Calculated properties

We ran PBEsol on HSE06 geometries on the Fe_Al defect in α-Al2O3 (space group R-3c) (charge 0, spin 5/2, about C3 symmetry, nucleus: O with 3 Al at 1.85 to 1.97 Å and 1 Fe at 2.07 Å, 2.07 Å from the atom with the most spin, mean of 3 alike) and found that its a_iso(¹⁷O) is -10.0 MHz, its anisotropic ¹⁷O hyperfine coupling constant b (A∥ = a + 2b) is -3.31 MHz, its ¹⁷O quadrupole coupling constant is 2.25 MHz and its integrated spin magnetization in the atom's Voronoi volume is 0.108 electrons.
When the V_Si–V_N pair in sinoite (Si2N2O) (charge +1, spin 1, about C1 symmetry, nucleus: O with 2 Si at 1.62 to 1.63 Å, 2.62 Å from the atom with the most spin) is calculated with PBEsol on HSE06 geometries, the a_iso(¹⁷O) is -1.37 MHz, the anisotropic ¹⁷O hyperfine coupling constant b (A∥ = a + 2b) is -5.09 MHz, the ¹⁷O quadrupole coupling constant is -4.78 MHz and the integrated spin magnetization in the atom's Voronoi volume is 0.059 electrons.
We ran DD-PBE0 on HSE06 geometries on the P_O defect in β-Ga2O3 (space group C2/m) (charge +2, spin 1/2, on the O site with 3 Ga at a mean 1.91 Å, about C1 symmetry, nucleus: O with 1 P at 1.64 Å and 2 Ga at 1.95 to 2.23 Å, 1.64 Å from the atom with the most spin) (remark: this charge is never the stable one) and found that its a_iso(¹⁷O) is -11.8 MHz, its anisotropic ¹⁷O hyperfine coupling constant b (A∥ = a + 2b) is -16.1 MHz, its ¹⁷O quadrupole coupling constant is -5.87 MHz and its integrated spin magnetization in the atom's Voronoi volume is 0.089 electrons.
We ran PBEsol on HSE06 geometries on P on O's site in monoclinic HfO2 (space group P21/c) (charge +2, spin 1/2, on the O site with 3 Hf at a mean 2.08 Å, about C1 symmetry, nucleus: O with 1 P at 1.69 Å and 3 Hf at 2.20 to 2.26 Å, 1.69 Å from the atom with the most spin) (remark: this charge is never the stable one) and found that its a_iso(¹⁷O) is -12.5 MHz, its anisotropic ¹⁷O hyperfine coupling constant b (A∥ = a + 2b) is -10.4 MHz, its ¹⁷O quadrupole coupling constant is -4.39 MHz and its integrated spin magnetization in the atom's Voronoi volume is 0.066 electrons.
We ran DD-PBE0 on HSE06 geometries on the Zr_Si defect in α-quartz SiO2 (space group P3221) (charge -1, spin 1/2, about C2 symmetry, nucleus: O with 2 Si at 1.61 to 1.63 Å, 3.42 Å from the atom with the most spin, mean of 2 alike) (remark: a lower, rearranged state exists) and found that its a_iso(¹⁷O) is -3.87 MHz, its anisotropic ¹⁷O hyperfine coupling constant b (A∥ = a + 2b) is -0.45 MHz, its ¹⁷O quadrupole coupling constant is -5.41 MHz and its integrated spin magnetization in the atom's Voronoi volume is 0.005 electrons.
We ran DD-PBE0 on HSE06 geometries on the Ru_Zn defect in ZnO (charge +3, spin 1/2, about Cs symmetry, nucleus: O with 1 Ru at 1.84 Å and 3 Zn at 2.12 to 2.17 Å, 1.84 Å from the atom with the most spin, mean of 2 alike) and found that its a_iso(¹⁷O) is -2.62 MHz, its anisotropic ¹⁷O hyperfine coupling constant b (A∥ = a + 2b) is -6.89 MHz, its ¹⁷O quadrupole coupling constant is 6.46 MHz and its integrated spin magnetization in the atom's Voronoi volume is 0.014 electrons.
We ran HSE on the Ti_Hf defect in ordered Hf0.5Zr0.5O2 (space group Pc) (polar orthorhombic phase, Hf and Zr in alternate (001) planes, charge +1, spin 1/2, about C1 symmetry, nucleus: O with 1 Ti at 1.89 Å, 1 Zr at 2.25 Å and 1 Hf at 2.52 Å, 2.29 Å from the atom with the most spin) (remark: a lower, rearranged state exists) and found that its a_iso(¹⁷O) is -43.3 MHz, its anisotropic ¹⁷O hyperfine coupling constant b (A∥ = a + 2b) is -58.2 MHz, its ¹⁷O quadrupole coupling constant is -5.58 MHz, its quadrupole asymmetry parameter is 0.54, its integrated spin magnetization in the atom's Voronoi volume is 0.365 electrons and its Ns↑ − Ns↓ in the atom's PAW sphere is 0.008 electrons.
We ran HSE on the C_O defect in MgO (charge +2, spin 1, about C2v symmetry, nucleus: O with 1 C at 1.39 Å and 4 Mg at 1.96 to 2.38 Å, 1.39 Å from the atom with the most spin) (remark: this charge is never the stable one) and found that its a_iso(¹⁷O) is -13.9 MHz, its anisotropic ¹⁷O hyperfine coupling constant b (A∥ = a + 2b) is 11.2 MHz, its ¹⁷O quadrupole coupling constant is -8.02 MHz, its quadrupole asymmetry parameter is 0.23, its integrated spin magnetization in the atom's Voronoi volume is 0.256 electrons and its Ns↑ − Ns↓ in the atom's PAW sphere is 0.004 electrons.
We ran r²SCAN on HSE06 geometries on the Cr_Ga defect in InGaZnO4 (space group P2/m) (Ga and Zn ordered in rows, charge +2, spin 1/2, about Cs symmetry, nucleus: O with 1 Cr at 1.63 Å and 2 Zn at 2.16 Å, 1.63 Å from the atom with the most spin) (remark: in a test radical the isotropic part was over 25% off the all-electron value) and found that its a_iso(¹⁷O) is 9.17 MHz and its anisotropic ¹⁷O hyperfine coupling constant b (A∥ = a + 2b) is 5.30 MHz.
When the Si_Zr defect in baddeleyite (ZrO2) (charge -1, spin 1/2, about C1 symmetry, nucleus: O with 1 Si at 1.67 Å and 2 Zr at 2.12 to 2.20 Å, 1.67 Å from the atom with the most spin) is calculated with DD-PBE0 on HSE06 geometries, the a_iso(¹⁷O) is -50.3 MHz, the anisotropic ¹⁷O hyperfine coupling constant b (A∥ = a + 2b) is -9.41 MHz, the ¹⁷O quadrupole coupling constant is -2.84 MHz and the integrated spin magnetization in the atom's Voronoi volume is 0.057 electrons.
When C on Si's site next to O on N's site in β-Si3N4 (space group P63/m) (charge 0, spin 1/2, on the N site with 3 Si at a mean 1.73 Å, about Cs symmetry, nucleus: O with 2 Si at 1.64 Å, part of the defect, 2.79 Å from the atom with the most spin) is calculated with r²SCAN on HSE06 geometries (remark: in a test radical the isotropic part was over 25% off the all-electron value), the a_iso(¹⁷O) is 0.17 MHz and the anisotropic ¹⁷O hyperfine coupling constant b (A∥ = a + 2b) is -0.41 MHz.
We ran HSE on the Al_Ti defect in anatase TiO2 (space group I41/amd) (charge +1, spin 1, about Cs symmetry, nucleus: O with 3 Ti at 1.91 to 2.02 Å, 2.71 Å from the atom with the most spin, mean of 2 alike) (remark: a lower, rearranged state exists) and found that its a_iso(¹⁷O) is -5.81 MHz, its anisotropic ¹⁷O hyperfine coupling constant b (A∥ = a + 2b) is -4.06 MHz, its ¹⁷O quadrupole coupling constant is 1.41 MHz, its quadrupole asymmetry parameter is 0.53, its integrated spin magnetization in the atom's Voronoi volume is 0.051 electrons and its Ns↑ − Ns↓ in the atom's PAW sphere is 0.002 electrons.